Computed values

## Sc<sub>4</sub>AsP<sub>2</sub>Se (space group P4/mmm)
r2SCAN meta-GGA results
N(E) within ~0.4 eV of E<sub>F</sub>: 0.236 states/eV per atom
modulus of rigidity (Hill average): 67.75 GPa
isotropic Young's modulus in the Voigt–Reuss–Hill (VRH) scheme: 165.3 GPa
ΔE<sub>mix</sub> vs. Pm-3m Sc<sub>4</sub>As<sub>3</sub>Se and Pm-3m Sc<sub>4</sub>P<sub>3</sub>Se: 5.730 meV/atom
Poisson's ratio (Hill): 0.220
v<sub>L</sub> (polycrystal): 6.700 km s⁻¹

## Ga<sub>2</sub>AgSe<sub>4</sub> (space group P-42m)
HSE06 hybrid DFT results
N(E) within ~0.4 eV of E<sub>F</sub>: 0.378 states/eV per atom

## Al<sub>2</sub>InMgSr (space group Imm2)
DFT (PBEsol) results
N(E) within ~0.4 eV of E<sub>F</sub>: 0.286 states/eV per atom

## Cu2GeS3 (space group Imm2), Pb substituting for Ge, 1 in 5
r2SCAN meta-GGA results
N(E) within ~0.4 eV of E<sub>F</sub>: 0.277 states/eV per atom

## D03 GaFe<sub>3</sub>, Cu replacing Fe (next to 8 Fe), 1 of 24 replaced
r2SCAN meta-GGA results
N(E) within ~0.4 eV of E<sub>F</sub>: 0.736 states/eV per atom
spin polarisation in the vicinity of the Fermi level: -55.11 %
max. atomic spin moment m<sub>s</sub>: 2.738 μB

## CuRhV<sub>6</sub> (space group Pm-3), neutral vanadium antisite on the Cu site, calculated in a cell of 32 atoms
r2SCAN meta-GGA results
N(E) within ~0.4 eV of E<sub>F</sub>: 0.944 states/eV per atom

## Ga<sub>6</sub>Ni<sub>5</sub> (space group Immm)
HSE06 hybrid DFT results
N(E) within ~0.4 eV of E<sub>F</sub>: 0.298 states/eV per atom

## Zr3VTe8 (space group R-3m)
DFT-LDA results
N(E) within ~0.4 eV of E<sub>F</sub>: 0.506 states/eV per atom
spin polarisation in the vicinity of the Fermi level: 40.67 %
max. atomic spin moment m<sub>s</sub>: 1.681 μB

## TiIrZn2 (space group F-43m), Nb substituting for Ti, 1 in 8
r2SCAN+SOC results
N(E) within ~0.4 eV of E<sub>F</sub>: 0.604 states/eV per atom

## PtTe (space group R-3m)
HISS results
N(E) within ~0.4 eV of E<sub>F</sub>: 0.358 states/eV per atom

## Mo<sub>2</sub>Nb<sub>2</sub>S<sub>7</sub>Se (space group Pm), Sb replacing S (site 2 of 7), 1 of 14 replaced
DFT-LDA results
N(E) within ~0.4 eV of E<sub>F</sub>: 0.505 states/eV per atom

## CuZr<sub>2</sub>Si<sub>4</sub> (space group Cmcm), Hf replacing Zr (10-fold site), doped with 12.5% hafnium
DFT (PBEsol) results
N(E) within ~0.4 eV of E<sub>F</sub>: 0.270 states/eV per atom

## GaCo<sub>3</sub> (space group Fm-3m), Pd replacing Co (next to 8 Co), 1 of 24 replaced
r2SCAN meta-GGA results
N(E) within ~0.4 eV of E<sub>F</sub>: 0.869 states/eV per atom
spin polarisation in the vicinity of the Fermi level: -64.38 %
net spin magnetization integrated over the cell: 37.91 μB
max. atomic spin moment m<sub>s</sub>: 2.115 μB

## BaMgPdZn (space group R3m), neutral Pd interstitial, 32-atom cell
r2SCAN meta-GGA results
N(E) within ~0.4 eV of E<sub>F</sub>: 0.507 states/eV per atom

## Al<sub>5</sub>W<sub>2</sub> (space group P4/mbm)
r2SCAN meta-GGA results
N(E) within ~0.4 eV of E<sub>F</sub>: 0.410 states/eV per atom

## Mo<sub>3</sub>Nb<sub>2</sub>S<sub>7</sub>Se<sub>3</sub> (space group Cm)
optB88-vdW results
N(E) within ~0.4 eV of E<sub>F</sub>: 0.276 states/eV per atom

## PdMoTiHf (space group P4mm), neutral Mo-site vacancy, calculated in a cell of 32 atoms
r2SCAN meta-GGA results
N(E) within ~0.4 eV of E<sub>F</sub>: 0.726 states/eV per atom

## Sn<sub>15</sub>LiRh<sub>8</sub> (space group Imm2)
MS-PBEl results
N(E) within ~0.4 eV of E<sub>F</sub>: 0.407 states/eV per atom

## Ir<sub>3</sub>Mo (space group P6<sub>3</sub>/mmc), In replacing Mo, doped with 25% indium
DFT (PBEsol) results
N(E) within ~0.4 eV of E<sub>F</sub>: 0.549 states/eV per atom

## Al<sub>8</sub>Fe<sub>4</sub>Ca (space group C2/m), neutral interstitial B, calculated in a cell of 26 atoms
TASK results
N(E) within ~0.4 eV of E<sub>F</sub>: 0.426 states/eV per atom
spin polarisation in the vicinity of the Fermi level: -42.82 %
net spin magnetization integrated over the cell: 15.34 μB
max. atomic spin moment m<sub>s</sub>: 2.273 μB

## Al<sub>6</sub>RhIr<sub>3</sub> (space group P3m1), neutral Al-site vacancy (site 3 of 6), calculated in a cell of 30 atoms
DFT-LDA results
N(E) within ~0.4 eV of E<sub>F</sub>: 0.425 states/eV per atom

## CrMo<sub>7</sub> (space group R-3m)
HSE03 results
N(E) within ~0.4 eV of E<sub>F</sub>: 0.527 states/eV per atom

## Sn<sub>6</sub>CuAu<sub>2</sub>Ni<sub>3</sub> (space group P-31m), neutral Ni antisite on the Au site, calculated in a cell of 36 atoms
r2SCAN meta-GGA results
N(E) within ~0.4 eV of E<sub>F</sub>: 0.418 states/eV per atom

## PtCuCaGe<sub>2</sub> (space group I-4m2), neutral Pt antisite on the Ge site, calculated in a cell of 25 atoms
DFT (PBEsol) results
N(E) within ~0.4 eV of E<sub>F</sub>: 0.438 states/eV per atom

## Cu<sub>5</sub>Ge (space group C2/m), neutral Cu-site vacancy (site 1 of 3), calculated in a cell of 36 atoms
r2SCAN+D3(BJ)-ATM results
N(E) within ~0.4 eV of E<sub>F</sub>: 0.298 states/eV per atom

## W<sub>2</sub>HfC<sub>2</sub> (space group R-3m), P replacing C, 1 of 14 replaced
rev-vdW-DF2 results
N(E) within ~0.4 eV of E<sub>F</sub>: 0.433 states/eV per atom

## ZnPt<sub>5</sub>Ta<sub>4</sub> (space group P4/mmm)
HSE06 hybrid DFT results
N(E) within ~0.4 eV of E<sub>F</sub>: 0.357 states/eV per atom

## Nb<sub>2</sub>PdS<sub>6</sub> (space group C2/m), N replacing S (site 1 of 3), 1 of 18 replaced
r2SCAN+D3(BJ) results
N(E) within ~0.4 eV of E<sub>F</sub>: 0.202 states/eV per atom

## WV<sub>2</sub>CrN<sub>4</sub> (space group P-6m2), neutral vanadium-site vacancy, calculated in a cell of 32 atoms
r2SCAN+rVV10 results
remark: doubtful
N(E) within ~0.4 eV of E<sub>F</sub>: 0.319 states/eV per atom
spin polarisation in the vicinity of the Fermi level: -9.22 %
net spin magnetization integrated over the cell: 0.146 μB
max. atomic spin moment m<sub>s</sub>: 1.831 μB

## TaNb3C2 (space group Pmn21)
r2SCAN meta-GGA results
N(E) within ~0.4 eV of E<sub>F</sub>: 0.311 states/eV per atom

## Ag<sub>7</sub>Au<sub>2</sub> (space group P-62m), Pt replacing Ag (11-fold site), 1 of 21 replaced
HSE06 hybrid DFT results
N(E) within ~0.4 eV of E<sub>F</sub>: 0.246 states/eV per atom

## Al<sub>2</sub>PdPt<sub>2</sub>Zr<sub>3</sub>Mg (space group Cm), neutral Al-site vacancy, calculated in a cell of 27 atoms
r2SCAN meta-GGA results
N(E) within ~0.4 eV of E<sub>F</sub>: 0.581 states/eV per atom